AuGaTe2 [Ibam] was studied in rev-vdW-DF2, where its formation energy equals -0.2 eV/atom. Within DFT (r2SCAN), In2Ti8C3N3 [#164] is found to have a formation energy of -1.3 eV/atom.